Calculated properties

With r2SCAN+rVV10, we obtain for the random-alloy phase of Pb0.943Cd0.057Te (Fm-3m) a formation energy of -0.48 eV per atom.
Calculations on SrYAuSe3 (Pnma) with r2SCAN+rVV10 yield a formation energy of -1.69 eV per atom.
Calculations on chalcopyrite magnesium silicon arsenide with r²SCAN yield a formation energy of -0.42 eV per atom.
Calculations on a random alloy of Nb0.25Au0.75 (Im-3m) with r²SCAN (remark: The cell didn't keep the structure that is given, since it was strained by 20%, so its values are those of a distorted form) yield a formation energy of -0.04 eV per atom.
Calculations on the random-alloy phase of PbTeSe (Se fraction 0.886) (Fm-3m) with r2SCAN+rVV10 yield a formation energy of -0.64 eV per atom.
Calculations on the random-alloy phase of Sr0.25Y0.75PtSn (Pnma) with r²SCAN yield a formation energy of -1.10 eV per atom.
With r2SCAN+U, we obtain for the random-alloy phase of Ni0.917Ca0.083Nb2O6 (Pbcn) a formation energy of -2.69 eV per atom.
With r²SCAN, we obtain for a random alloy of Co2Mn0.5Ti0.5Sn (Fm-3m) a formation energy of -0.25 eV per atom.
Calculations on Ga2GeO5 (Pnnm) with r²SCAN yield a formation energy of -1.97 eV per atom.
In the lab, Cu2Te (hexagonal, P6/mmm) shows a formation enthalpy of -41.8 kJ/mol, or -0.144 eV/atom (298 K). With r2SCAN+rVV10, we obtain for dicopper telluride (C2/m) a formation energy of -0.05 eV per atom.
With r²SCAN, we obtain for the random-alloy phase of La2MgRh0.75Ti0.25O6 (P2_1/c) a formation energy of -2.99 eV per atom.
With r2SCAN+rVV10, we obtain for Ta2MoSe6 (C2/m) a formation energy of -0.83 eV per atom.
Calculations on the random-alloy phase of Hf2Si0.25Ni0.75 (I4/mcm) with r²SCAN yield a formation energy of -0.40 eV per atom.
With r²SCAN, we obtain for the random-alloy phase of Sc0.233Y0.767Se (Fm-3m) a formation energy of -1.95 eV per atom.
With r2SCAN+U, we obtain for the random-alloy phase of Ca(V0.625Al0.375)2O4 (Pnma) a formation energy of -3.01 eV per atom.
With r2SCAN+rVV10, we obtain for Ba2Ni2Rh (R-3m) a formation energy of -0.10 eV per atom.